* tetragonal zircon BiVO4 (I41/amd), -0.8% biaxial strain in the (001) plane: MACE-MPA-0 (machine-learned potential) strain energy 1.037 meV atom⁻¹, avg. in-plane stress (+ = tension) -1.431 GPa
* beta-lutetium pyrosilicate, -1.5% biaxial strain in the (100) plane: PET-MAD-S 1.6 (machine-learned potential) strain energy 3.534 meV atom⁻¹, avg. in-plane stress (+ = tension) -3.078 GPa